Calculated properties

| Formula | Space group | Case | Method | Remark | Result | experimental value |
|---|---|---|---|---|---|---|
| rhombohedral Ni2Al3 | R-3m | - | EAM (force field) | - | V/N 13.5 Å^3/atom | - |
| rocksalt HfC | - | - | GGA-PBEsol | without LO-TO splitting | highest optical phonon frequency at Γ 456 cm-1 | - |
| cubic Zn4GeBr4 | P-43m | - | PBE0 | - | computed direct gap E_g,dir 1.775 eV | - |
| monoclinic ordered In0.5Ga1.5O3 | Cm | - | GGA-PBEsol | - | electron band mass 0.21 mₑ | - |
| hexagonal Mo5Si3 | - | -2% uniaxial strain along [0001] | GGA-PBE | - | computed E_gap 0.00 eV | unstrained Mo5Si3 (I4/mcm): band gap = 0 eV (metallic, no gap) |
| monoclinic Ti3WO8 | P2/m | +0.75% shear strain between [010] and [001] | vdW-DF-cx | doubtful | electronic density of states near the Fermi level (within about 0.4 eV) 0.398 states/eV per atom | - |
| cubic HgTe | F-43m | +1.6% uniaxial strain along [001] | r²SCAN | - | E(ε) − E(0) 0.401 meV/atom; stress along the uniaxial loading direction (positive for tension) 0.345 GPa | - |
| Y2Sc4InN7 | Cm | -2.25% uniaxial strain along [100], other dimensions held | LDA | - | electron band mass 0.34 mₑ | - |